formula; space group; case; theory; remark; result
monoclinic HfO2; P2_1/c; substitutional nitrogen on the oxygen site next to substitutional silicon on the hafnium site, charge +3, on the O site with 3 Hf at 2.04 to 2.14 Å, atom: Hf with 6 O at 2.02 to 2.20 Å and 1 N at 2.55 Å, 2.2 Å from the defect; PBEsol ΔSCF on r²SCAN geometries; "such values missed their lab check, which had only other elements; the frozen core may make Hf's shifts 10 to 20% too large"; core-level Hf 4f binding-energy shift (relative to the perfect crystal) 0.71 eV
(001)-oriented monoclinic HfO2 on amorphous SiO2; -; "Hf atom (bonded to 6 O at 2.02 to 2.32 Å and 1 Hf at 3.73 Å; 2.1 Å from the defect's centre; 1.4 Å into the monoclinic HfO2 from the interface) at an O vacancy (charge 0; 1.8 Å into the monoclinic HfO2 from the interface) in a stack"; HSE06 ΔSCF; "atoms' shifts narrowly missed their lab check; one small model of the interface; the frozen core made Hf's shifts 21% too large in test molecules"; core-level Hf 4f binding-energy shift (relative to the same atom without the defect) -0.63 eV
TiN(001)/m-HfO2(010)/TiN(001) stack with 7.5 extra O atoms per nm²; -; "Hf atom (bonded to 7 O at 2.04 to 2.38 Å; 2.1 Å from the defect's centre; 3.2 Å into the monoclinic HfO2(010) from the electrode's outer plane) at an O vacancy (2.1 Å into the monoclinic HfO2(010) from the electrode's outer plane) in a stack"; LAK ΔSCF on r²SCAN geometries; "atoms' shifts narrowly missed their lab check; one small model of the interface; includes a wider rearrangement of the stack; the frozen core made Hf's shifts 21% too large in test molecules"; core-level Hf 4f binding-energy shift (relative to the same atom without the defect) 0.12 eV
amorphous HfO2 on amorphous Al2O3; -; "Hf atom (bonded to 6 O at 2.02 to 2.54 Å; 2.1 Å from the defect's centre; 4.7 Å into the amorphous HfO2 from the interface) at an O vacancy (charge +1; spin moment 1 μB; 3.1 Å into the amorphous HfO2 from the interface) in a stack"; r²SCAN ΔSCF on HSE06 geometries; "atoms' shifts narrowly missed their lab check; one small model of the interface; the mean of any spin-split line; includes a move of the unpaired electrons, which photoemission may not show; the frozen core made Hf's shifts 21% too large in test molecules"; core-level Hf 4f binding-energy shift (relative to the mean line inside the amorphous HfO2 without the defect) 0.19 eV